Simulation summary

compound & symmetry & theory & remark & result \\
\hline
tetragonal PrSi$_{2}$ & I4$_{1}$/amd, No. 141 & DFT-r2SCAN & - & Bader volume averaged over Pr sites 21.1 Å^3; Bader volume averaged over Si sites 21.2 Å^3 \\
tetragonal TiVGe & P4/nmm, No. 129 & DFT-r2SCAN & elastically unstable & elastic constant C$_{11}$ 174 GPa; elastic constant C$_{12}$ 177 GPa; elastic constant C$_{13}$ 80.4 GPa; elastic constant C$_{33}$ 321 GPa; elastic constant C$_{44}$ 92.8 GPa; elastic constant C$_{66}$ 152 GPa \\